Computed values

Compound & Symmetry & Case & Method & Remark & Result \\
\hline
GaAl2N2As & P1 & neutral Al vacancy (next to 1 N), 24-atom cell & optB88-vdW & - & DOS near E_F (about ±0.4 eV) 0.184 states/eV per atom \\
Zr4C3P & R-3m & neutral interstitial N, supercell size: 32 atoms & vdW-DF3-opt1 & - & DOS near E_F (about ±0.4 eV) 0.198 states/eV per atom \\
NiPtBi2O8 & P2/m & - & PBEsol & - & DOS near E_F (about ±0.4 eV) 0.372 states/eV per atom; spin polarisation near the Fermi level -9.85 %; largest local magnetic moment (spin contribution) 0.791 μB \\
alpha-Sn & - & substitutional Te dopant, site fraction 1/32 & r2SCAN+rVV10 & doubtful & DOS near E_F (about ±0.4 eV) 0.231 states/eV per atom \\
BaAg2VS4 & I222 & neutral Ag vacancy, 32-atom cell & PBEsol & - & DOS near E_F (about ±0.4 eV) 0.345 states/eV per atom; spin polarisation near the Fermi level 75.38 %; cell spin magnetic moment 3.005 μB; largest local magnetic moment (spin contribution) 0.795 μB \\
Zr2Ge & I4/mcm & - & MS2 & - & DOS near E_F (about ±0.4 eV) 0.568 states/eV per atom \\
ZrGe2 & P2_1/m & - & r2SCAN+SOC & - & DOS near E_F (about ±0.4 eV) 0.279 states/eV per atom \\
FeNi4Zn3 & P4/mmm & Ag on the Ni site (next to 4 Fe, 4 Ni and 4 Zn), doped with 12.5% silver & r²SCAN & - & DOS near E_F (about ±0.4 eV) 0.477 states/eV per atom; spin polarisation near the Fermi level -33.46 %; cell spin magnetic moment 7.32 μB; largest local magnetic moment (spin contribution) 3.119 μB \\
Au3In & Pm-3m & neutral In-site vacancy, supercell size: 32 atoms & PBEsol & doubtful & DOS near E_F (about ±0.4 eV) 0.325 states/eV per atom \\
ScTi2Pt9 & P4/mmm & - & r²SCAN & - & DOS near E_F (about ±0.4 eV) 0.379 states/eV per atom \\
Ag4CuAuN2Te8 & P-4 & - & r2SCAN+SOC & - & DOS near E_F (about ±0.4 eV) 0.444 states/eV per atom \\
Ta2NbN3 & P6_3/mmc & neutral interstitial B, supercell size: 48 atoms & PBEsol & - & DOS near E_F (about ±0.4 eV) 0.301 states/eV per atom \\
Mg6PtIn2 & P31m & Co on the Pt site, site fraction 1/6 & HSE06 & - & DOS near E_F (about ±0.4 eV) 0.312 states/eV per atom \\
HfSn2S2Te3Se & Cm & - & LDA & - & DOS near E_F (about ±0.4 eV) 0.366 states/eV per atom \\
ordered Hf0.25Ti0.75Se2 & P-3m1 & - & LDA & - & DOS near E_F (about ±0.4 eV) 0.336 states/eV per atom \\
LaRhPtAl2 & P4/nmm & neutral La-site vacancy, supercell size: 30 atoms & PBEsol & - & DOS near E_F (about ±0.4 eV) 0.537 states/eV per atom \\
Ti3SiGe2 & P6_3/mmc & - & HSE06 & - & DOS near E_F (about ±0.4 eV) 0.242 states/eV per atom \\
Pd2Si & P31m & As substituting for Si (site 2 of 2), 1 in 9 & rMS-RPBEl & - & DOS near E_F (about ±0.4 eV) 0.193 states/eV per atom \\
Fe7GaAl4 & P-3m1 & Sn on the Al site (next to 1 Al, 10 Fe and 3 Ga), site fraction 1/12 & r²SCAN & - & DOS near E_F (about ±0.4 eV) 0.516 states/eV per atom; spin polarisation near the Fermi level -43.62 %; cell spin magnetic moment 50.63 μB; largest local magnetic moment (spin contribution) 2.693 μB \\
Ba5SrZn6Ga2 & P1 & middle pair & HSE06 & - & DOS near E_F (about ±0.4 eV) 0.692 states/eV per atom \\
La3NiSn & P6_3/mmc & Cd on the Sn site, site fraction 1/6 & PBEsol & - & DOS near E_F (about ±0.4 eV) 1.025 states/eV per atom \\
TaSn2 & P3_212 & Ge on the Sn site, site fraction 1/18 & r²SCAN & - & DOS near E_F (about ±0.4 eV) 0.390 states/eV per atom \\
Ta3AlB8 & P6/mmm & Nb on the Ta site (site 1 of 2), site fraction 1/12 & r2SCAN+SOC & - & DOS near E_F (about ±0.4 eV) 0.241 states/eV per atom \\
Ag4Al3 & R3 & - & LDA & - & DOS near E_F (about ±0.4 eV) 0.310 states/eV per atom \\
Ni3Ti-type TiPt3 & - & Si on the Pt site (site 2 of 2), site fraction 1/24 & r2SCAN-L & - & DOS near E_F (about ±0.4 eV) 0.656 states/eV per atom \\
Mg3LaRh8 & Cm & neutral Rh-site vacancy (site 2 of 4), supercell size: 36 atoms & PBEsol & - & DOS near E_F (about ±0.4 eV) 0.914 states/eV per atom \\
D03 Fe3Al & - & neutral interstitial O, supercell size: 32 atoms & PBEsol & - & DOS near E_F (about ±0.4 eV) 0.943 states/eV per atom; spin polarisation near the Fermi level -14.29 %; cell spin magnetic moment 46.26 μB; largest local magnetic moment (spin contribution) 2.422 μB \\
cubic Laves phase ZrCo2 & - & W on the Zr site, site fraction 1/8 & MS-B86bl & - & DOS near E_F (about ±0.4 eV) 1.266 states/eV per atom \\
Co2Pt3NiCuAu & P-1 & - & HSE12 & - & DOS near E_F (about ±0.4 eV) 0.256 states/eV per atom; spin polarisation near the Fermi level -13.69 %; largest local magnetic moment (spin contribution) 2.333 μB \\
alpha-SnO & - & Sb on the Sn site, doped with 25% antimony & LDA (VWN) & - & DOS near E_F (about ±0.4 eV) 0.226 states/eV per atom \\
Mg2TaAlB8 & P6/mmm & neutral Al-on-Ta antisite, supercell size: 48 atoms & revTPSS & - & DOS near E_F (about ±0.4 eV) 0.130 states/eV per atom \\
Y2Fe3Al & P63/mmc & - & PBEsol+SOC & - & DOS near E_F (about ±0.4 eV) 1.136 states/eV per atom; largest local magnetic moment (spin contribution) 1.895 μB; magnitude of the largest atomic orbital magnetic moment 0.066 μB \\